DFT results

Rb₂LiCoCl₆ [P3̄m1], (112̄0) surface plane, film 6.8 angstroms in thickness by r2SCAN => conduction band minimum below the vacuum level 4.50 eV
Sc2S3, sheet by HSE06 => conduction band minimum below the vacuum level 4.75 eV
ordered Hg₀.₅Zn₀.₅S [Pmn2₁], (0 1 0) surface plane, film 8.0 angstroms in thickness by PBEsol => conduction band minimum below the vacuum level 4.35 eV
ordered Mg₀.₄Cd₀.₆Te [Imm2], (1 0 0) surface plane, film 6.9 angstroms in thickness by WC => conduction band minimum below the vacuum level 3.35 eV
Cs₂Tl₃Cl₅ [C2/m], (0 1 0) surface plane, film 6.8 angstroms in thickness by HSEsol => conduction band minimum below the vacuum level 1.59 eV
Mg₂CdZnO₄ [I4̄2m], (1 0 0) surface plane, film 4.7 angstroms in thickness by r2SCAN+D3(BJ)-ATM => conduction band minimum below the vacuum level 5.75 eV
Pb₂PdCl₆ [P2₁/c], (0 0 1) surface plane, film 12.1 angstroms in thickness by r2SCAN => conduction band minimum below the vacuum level 4.84 eV
CsMgI₃ [P6₃/mmc], (101̄0) surface plane, film 7.0 angstroms in thickness by PBEsol => conduction band minimum below the vacuum level 1.77 eV
CrOCl, freestanding sheet by HSE06 => conduction band minimum below the vacuum level 4.26 eV
YInI₆, neutral Y on the In site in a sheet, simulation box of 32 atoms by WC => conduction band minimum below the vacuum level 4.47 eV
CdI₂, freestanding sheet by r2SCAN => conduction band minimum below the vacuum level 3.75 eV
Na₂InGaSe₄ [I4̄], (1 0 0) surface plane, film 16.8 angstroms in thickness by optB88-vdW => conduction band minimum below the vacuum level 4.28 eV
K2NiF6 [Fm-3m], (110) surface, 8.6 Å film by PBEsol+U => conduction band minimum below the vacuum level 6.39 eV
BaVSn₂F₈ [P1̄], (0 1 0) surface plane, film 11.0 angstroms in thickness by PBEsol => conduction band minimum below the vacuum level 2.50 eV
Mg₂CdTe₃ [Cc], (0 1 0) surface plane, film 20.5 angstroms in thickness by TASK => conduction band minimum below the vacuum level 2.60 eV
BaAgI₃ [C2/m], (0 0 1) surface plane, film 10.2 angstroms in thickness by PBEsol => conduction band minimum below the vacuum level 2.66 eV